We ran DFT-r2SCAN on a (001) film of Ti5MoMn6 (about 12 Å thick ({110} on the underlying cubic axes), with Zr for the outermost Ti) (remark: doubtful) and found that its magnetic moment is 0.58 μB/atom.